Calculated properties

- magnesium metagermanate ilmenite, +0.5% uniaxial strain along [0001]: DFT (r2SCAN) orientationally averaged effective hole mass (harmonic average) 1.854 m₀, strain energy 0.149 meV per atom, σ_uniaxial (tensile > 0) 1.417 GPa